DFT results

Crystal; Symmetry; Method; Result
GaCsSe₂; C2/m; r2SCAN+rVV10; "density 4.49 g/cm^3; energy relative to competing phases 38 meV/atom; atomization energy per atom 3.45 eV/atom"
Nb₂SrSe₄; Pbcm; r2SCAN+rVV10; "density 5.87 g/cm^3; energy relative to competing phases 23 meV/atom; atomization energy per atom 5.14 eV/atom"
Zr₃₅Ac; P-6m2; DFT (r2SCAN); "density 6.61 g/cm^3; energy relative to competing phases 49 meV/atom; atomization energy per atom 5.58 eV/atom; DOS at the Fermi level 0.80 per eV per atom"
Pd₆AgYO₈; Pm-3; DFT (r2SCAN); "density 8.30 g/cm^3; energy relative to competing phases 18 meV/atom; atomization energy per atom 4.46 eV/atom"